DFT results

We ran PBEsol on Zn₂AlNO₂ in Cmc2₁ and found that its volume is 11 Å³/atom.